Q: What does r2SCAN+rVV10 give for an isolated Mo adatom on Cu(100) with 25% Pb in the top layer (remark: the adatom is metastable, as it's lower once it enters or rearranges the surface; functionals disagree on its spin; the added element's arrangement is assumed)?
A: The energy change for site exchange with a surface atom is -1.212 eV.

Q: What does PBEsol give for the W monomer on a monolayer of Ti strained pseudomorphically to Ta(110) (remark: the program warned about an electronic state; the added element's arrangement is assumed)?
A: The energy change for site exchange with a surface atom is -1.489 eV.

Task: estimate the PBEsol result for a single Ru adatom on one layer of pseudomorphic Co on Rh(111) (remark: it's partly embedded in the top layer; functionals disagree on its spin; the added element's arrangement is assumed).
Answer: energy change for site exchange with a surface atom -0.248 eV

Task: estimate the r2SCAN+rVV10 result for a single Ru adatom on W(110) with Ni in a quarter of its top layer (remark: the added element's arrangement is assumed).
Answer: energy change for site exchange with a surface atom -0.220 eV

Q: What does r2SCAN+rVV10 give for the W monomer on a monolayer of Ag strained pseudomorphically to Mo(110) (remark: the clean slab's structure differs between functionals; the added element's arrangement is assumed)?
A: The energy change for site exchange with a surface atom is -3.820 eV.